Computed values

Formula; Symmetry; Case; Functional; Remark; Result
polar tetragonal (P4mm) PbTiO3(001) slab between the (001) faces of two short-circuited rhodium electrodes; -; 16 cation planes thick, ending in TiO2 below and PbO above, fcc Rh strained to fit the film, abrupt single-domain model, polarized toward the top interface, at the interface that the polarization points away from; r2SCAN+rVV10; not checked against measurements; "areal density of O(film)–Rh(electrode) contacts 13.3 per nm²; shortest distance from a film oxygen atom to an electrode rhodium atom 2.01 angstrom; average contact length d_avg from oxygen in the film to rhodium in the electrode 2.01 angstrom; areal density of Ti(film)–Rh(electrode) contacts 26.6 per nm²; shortest distance from a film titanium atom to an electrode rhodium atom 3.03 angstrom; average contact length d_avg from titanium in the film to rhodium in the electrode 3.03 angstrom"
diffusion of the pair of substitutional Cu and a vacancy on Rh sites in bulk CsCl-type RhAl; -; -; r²SCAN; not checked against measurements; migration energy 3.54 eV
interstitial H atom near the interface of Si3N4 with GaN(1-100); -; amorphous Si3N4 layer, 3.4 Å away from interface 2, bonded to 1 nitrogen when the charge is +1 and to 1 silicon when it is -1; HSE06; "one site in one model; the H stays a proton, with its electrons on the stack's own atoms; this method missed its lab check"; isotropic part of the 29Si hyperfine tensor at the atom with the largest spin, charge state 0 -700.2 MHz
monoclinic hafnium oxide; P2_1/c, no. 14; hafnium-site cobalt (CoHf), -2 charge state with 3 unpaired e⁻; HSE06; -; "on-site IFC of Co (softest axis) 6.8 eV/Å²; middle eigenvalue of the on-site force-constant matrix of Co 8.6 eV/Å²; on-site force constant of Co along the stiffest direction 10.0 eV/Å²"
defect-free O site near the interface of a-SiO2 on the β-Ga2O3(-201) surface; -; 1.4 Å into the amorphous SiO2 from interface 1, total charge +1, reaction: among the atoms of O-H, a step that breaks Ga-O and O-H and forms O-H; HSE06; "one path at one site in one model; a more direct path may be much lower; the products have a lower arrangement; not checked against measurements"; backward barrier 0.14 eV
a-InGaZnO4 with OH coverage of 6.9 nm⁻²; -; "C atom (in C12H29N3Ta; bonded to N and 3 C) of the adsorbed product of the step O-H* + Ta(NtBu)(NEt2)3 → O-Ta(NtBu)(NEt2)2* + HNEt2, surface concentration Γ = 0.86 nm⁻²"; HSE06 ΔSCF on r2SCAN+rVV10 geometries; "not checked against measurements; one small patch, and a learned potential made the glass; the surface is metastable, as it has a lower form; the product may have lower forms"; core-level C 1s binding-energy shift (relative to C bonded to N and 3 C in gaseous Ta(NtBu)(NEt2)3) -0.48 eV
α-cristobalite SiO2(101) with a single-silanol surface concentration of 4.9 × 10¹⁴ cm⁻²; -; "reaction La-O-H* + LaCp3 → La-O-La(C5H5)2* + CpH (next cycle's ligand exchange; following O-H* + LaCp3 → O-La(C5H5)2* + CpH and then O-La(C5H5)2* + H2O → O-La(C5H5)(OH)* + CpH and then O-La(C5H5)(OH)* + H2O → O-La(OH)2* + CpH; the grafted La is bonded to two O and two OH of the surface), simulation box cross-sectional area: 1.63 nm2"; r2SCAN+rVV10; "the reference surface relaxed to a lower form; the starting fragment isn't quite the equation's"; "vacuum-aligned highest occupied eigenvalue of the slab in the final state without any gas-phase product -5.81 eV; lowest unoccupied orbital energy of the slab on the vacuum scale after the step, once any gaseous product has left -1.75 eV; net change over the step in the simulation cell's out-of-plane dipole (positive outwards, initial surface to final surface, any gas-phase product removed) -0.15 e Å"
amorphous gallium zinc oxide with an atomic Ga:Zn ratio of 1:1; -; "O atom (bonded to 2 Ga and 1 Zn; 3.18 Å from the defect) at an O vacancy (charge 0; the missing O was bonded to 1 Ga and 3 Zn; nearest metals Zn at 1.5 Å, Zn at 1.6 Å, Zn at 1.9 Å, Ga at 1.9 Å and Zn at 3.7 Å)"; HSE06 on r2SCAN geometries; "such values missed their lab check; a learned potential made the glass"; ¹⁷O quadrupole coupling constant (C_Q) 6.32 MHz
the reaction SiH2Cl2* → SiH2Cl* + Cl* on Si-terminated C54-TiSi2(111) precovered with 1.7 C6H6 per nm²; -; 1.82 nm² cell; rev-vdW-DF2; "this method missed its lab check on clean surfaces' barriers; the saddle has no imaginary mode on a rigid slab; the clean surface's value is doubtful; the clean surface's cell may differ in width"; coverage-induced shift of the transition-state energy from its clean-surface value, both relative to the gas phase -0.16 eV
gaseous SiEt3; -; name: triethylsilicon; binary-encounter-Bethe (BEB) theory on G0W0 levels//ωB97X-D3(BJ); not checked against measurements; "total electron impact ionisation cross-section at 8 eV 0.114 Å²; total electron impact ionisation cross-section at 10 eV 0.491 Å²; total electron impact ionisation cross-section at 12 eV 1.27 Å²; total electron impact ionisation cross-section at 15 eV 3.59 Å²; total electron impact ionisation cross-section at 20 eV 8.85 Å²; total electron impact ionisation cross-section at 30 eV 16.2 Å²"
(100)-(2×1) Si0.5Ge0.5 with one Cl on each dimer atom; -; etch step H(g) → H (on its neighbour Si), with the surface's Ge-Si parted (the first reaction of H• near the Ge-Si dimer bond of (*Si)2(*SiCl)GeCl), near the site: one Si atom starts bonded to Cl at 2.04, Ge at 2.38, Ge at 2.39, Ge at 2.46 Å, 1.22 nm² cell; r2SCAN+rVV10; "this method missed its lab check on barriers; another bond may react more easily; no saddle was found; one random arrangement of the alloy; semilocal DFT tends to lower or remove radicals' barriers"; ΔE‡ relative to the initial state 0.00 eV
polar orthorhombic (Pca21) HfO2 with Y on 12.5% of the cation sites and compensating vacancies on 3.12% of the O sites; -; (111) film at -2% biaxial strain, one quasi-random Hf28Y4O62 cell; r2SCAN+rVV10; not checked against measurements; "a 5.195 angstrom; b lattice parameter 5.032 angstrom; unit-cell edge c 5.093 angstrom"
β-silicon nitride; -; magnesium–aluminum complex (MgSi–AlSi), lowest-energy configuration for each charge state; DD-r2SCAN; not checked against measurements; "ΔV_rel (q = -1, EF = EV) 10.8 Å3; defect relaxation volume in charge state -1 at EF = E_CBM 8.6 Å3; strain derivative of the defect formation energy, dE_f/dε, for biaxial tension in the (001) plane, q = -1, EF at the VBM -390 meV/%; strain derivative of the defect formation energy for uniaxial stress along [100] (tensile strain positive), charge state -1, EF at the VBM, minimum over defect orientations -169 meV/%; max ∂E_form/∂ε for [100] uniaxial stress, tension positive, maximum taken over orientations, charge state q = -1, εF = VBM -72 meV/%"
a free-standing (100) film of 8 cation layers cut from rock salt (Fm-3m) AlN; -; 2×2 cell, with 2 HF taken up on each face per 32 Å² cell; one-shot HSE06 on r2SCAN+rVV10 orbitals and geometries; "not checked against measurements; it may have no barrier to the lower form; sensitive to the arrangement of H; only metastable"; IP − IP_bare (each from the bulk valence band edge and averaged over both faces) 3.01 eV
CH3C(CH3)NCH(a) → CH3C(CH3)N(a) + CH(a) at the Al-terminated NiAl(100) surface; -; -; rev-vdW-DF2; a structure isn't fully relaxed; "C-N separation at the saddle point for the dissociating bond 1.85 angstrom; ν_imag of the transition state (magnitude, slab frozen) 379 cm-1; q_ads(TS), net Bader charge -2.29 e; zero-point energy correction to the forward activation energy -0.13 eV"
amorphous In-Ga-Zn oxide (In:Ga:Zn = 2:1:2); -; "O atom (bonded to 2 In, 1 Ga and 1 Zn; to 1 In, 1 Ga and 1 Zn without the defect; 3.74 Å from the defect) at an O vacancy (charge +2; the missing O was bonded to 2 In, 1 Ga and 1 Zn; nearest metals Ga at 1.6 Å, Zn at 2.1 Å, In at 2.6 Å, In at 2.8 Å and Zn at 3.4 Å)"; LAK on r2SCAN geometries; "such values missed their lab check; a learned potential made the glass"; ¹⁷O quadrupole coupling constant (C_Q) 2.79 MHz